{"compound": "bixbyite indium sesquioxide", "system": "La_In center, C2-symmetric In site, charge +2, no free-carrier scattering, 1e20 defects/cm³", "method": "r2SCAN + T-matrix and Boltzmann transport", "remark": "this method missed its lab check on dopants that give free carriers; the defect's scattering is probably a little low; rough, as an atom is too loosely held to be harmonic", "average phonon-defect relaxation rate 1/τ at 0.5 THz, force-constant change only [ns⁻¹]": 1.4, "average phonon-defect relaxation rate 1/τ at 1 THz, force-constant change only [ns⁻¹]": 57, "average phonon-defect relaxation rate 1/τ at 1.5 THz, force-constant change only [ns⁻¹]": 160, "average phonon-defect relaxation rate 1/τ at 2 THz, force-constant change only [ns⁻¹]": 96, "average phonon-defect relaxation rate 1/τ at 3 THz, force-constant change only [ns⁻¹]": 120, "average phonon-defect relaxation rate 1/τ at 4 THz, force-constant change only [ns⁻¹]": 98}
{"compound": "MgO (magnesia)", "system": "Zr_Mg center, charge +1, 1 unpaired electron, no free-carrier scattering, 1e20 defects/cm³", "method": "PBEsol (partly with r2SCAN force constants) + T-matrix and Boltzmann transport", "remark": "the same calculation in r2SCAN missed its lab check on dopants that give free carriers; the defect's scattering is probably a little low; leaves out scattering by the defect's spin or reorientation; sensitive to a small gap between the defect's levels", "average phonon-defect relaxation rate 1/τ at 2 THz, force-constant change only [ns⁻¹]": 0.48, "average phonon-defect relaxation rate 1/τ at 3 THz, force-constant change only [ns⁻¹]": 2.5, "average phonon-defect relaxation rate 1/τ at 4 THz, force-constant change only [ns⁻¹]": 8.0, "average phonon-defect relaxation rate 1/τ at 6 THz, force-constant change only [ns⁻¹]": 28, "average phonon-defect relaxation rate 1/τ at 8 THz, force-constant change only [ns⁻¹]": 74, "average phonon-defect relaxation rate 1/τ at 12 THz, force-constant change only [ns⁻¹]": 170}
{"compound": "ZnInGaO4 (IGZO)", "space_group": "R3m", "system": "Nb_Zn center, ordered model, charge +3, no free-carrier scattering, 1e20 defects/cm³", "method": "PBEsol (partly with r2SCAN force constants) + T-matrix and Boltzmann transport", "remark": "the same calculation in r2SCAN missed its lab check on dopants that give free carriers; the defect's scattering is probably a little low; the real, disordered material conducts heat much less well", "average phonon-defect relaxation rate 1/τ at 0.5 THz, force-constant change only [ns⁻¹]": 0.058, "average phonon-defect relaxation rate 1/τ at 1 THz, force-constant change only [ns⁻¹]": 1.4}